Simulation summary

With LAK on r2SCAN geometries, we obtain for a Zn atom (bonded to 4 O; 3.40 Å from the defect) (the higher in coupling of 2 such) at interstitial H (charge -1; as a hydroxyl; nearest metals Zn at 2.4 Å, Zn at 2.4 Å, Ga at 2.7 Å, In at 3.0 Å and Zn at 3.4 Å) in amorphous InGaZnO4 of low density (5.24 g/cm³) (remark: such values missed their lab check; a learned potential made the glass; metals trap two of the electrons, and in HSE06 such forms are almost never as stable as charge +1; includes a lasting rearrangement of the glass) a C_Q (e²qQ/h) of ⁶⁷Zn of 22.4 MHz.